DFT results

| compound | symmetry | case | method | result |
|---|---|---|---|---|
| La3Hg2Sn4 | C2/m | - | DFT-r2SCAN | formation energy -0.73 eV/atom |
| VHf2S2Se4 | P-3m1 | +1.6% uniaxial strain along [0001], other dimensions held | rVV10 | density of states within about 0.2 eV of the Fermi level 0.254 states/eV per atom; spin polarisation near the Fermi level 78.20 %; largest spin moment on one atom 1.250 μB; energy relative to the unstrained cell 0.684 meV/atom; uniaxial stress, positive in tension 0.595 GPa |